{"compound": "Hf3VCo4", "space_group": "No. 123", "system": "+2% isotropic strain within the (001) plane", "method": "DFT-r2SCAN", "remark": "doubtful", "ΔE vs. the undeformed cell [meV atom⁻¹]": 10.48, "half-trace of the in-plane stress tensor (compression negative) [GPa]": 5.551}
{"compound": "Pb4Sn3Se2Te5", "space_group": "No. 160", "system": "-2.25% isotropic strain within the (0001) plane", "method": "PET-OMat-S (machine-learned potential)", "ΔE vs. the undeformed cell [meV atom⁻¹]": 5.486, "half-trace of the in-plane stress tensor (compression negative) [GPa]": -1.110}
{"compound": "ordered SrTe0.75S0.25", "space_group": "No. 221", "system": "uniaxially strained by -1% along [001]", "method": "PET-OMat-S (machine-learned potential)", "ΔE vs. the undeformed cell [meV atom⁻¹]": 0.903, "tension-positive uniaxial stress [GPa]": -0.822}
{"compound": "TiO2(B)", "space_group": "C2/m", "system": "+6.75% shear strain between [001] and [010]", "method": "GFN1-xTB (tight binding)", "ΔE vs. the undeformed cell [meV atom⁻¹]": 10.62, "shear stress [GPa]": 4.777}
{"compound": "InGa2TeSe2", "space_group": "No. 156", "system": "-2% isotropic strain within the (0001) plane", "method": "rev-vdW-DF2", "ΔE vs. the undeformed cell [meV atom⁻¹]": 6.317, "half-trace of the in-plane stress tensor (compression negative) [GPa]": -1.794}
{"compound": "ZrNi2In5", "space_group": "I4/mmm", "system": "+1.5% biaxial strain in the (001) plane, other dimensions held", "method": "PET-MAD-S 1.6 (machine-learned potential)", "ΔE vs. the undeformed cell [meV atom⁻¹]": 4.933, "half-trace of the in-plane stress tensor (compression negative) [GPa]": 2.755}
{"compound": "Co3GeSi", "space_group": "No. 63", "system": "-0.8% isotropic strain within the (001) plane", "method": "PET-OMat-S (machine-learned potential)", "ΔE vs. the undeformed cell [meV atom⁻¹]": 1.403, "half-trace of the in-plane stress tensor (compression negative) [GPa]": -2.381}
{"compound": "Sb2InSn", "space_group": "No. 123", "system": "-1% isotropic strain within the (001) plane", "method": "HISS", "remark": "doubtful", "ΔE vs. the undeformed cell [meV atom⁻¹]": 2.685}